{"formula": "Ti₆TaPd₉", "sg": "Fmmm", "case": "C in an interstitial position", "xc": "r2SCAN", "Eb of one added C atom [eV]": 2.36, "volume change on inserting one C atom [Å3]": 4.4, "Δμ_tot of the cell upon incorporation of a single C atom [μ_B]": 0.00}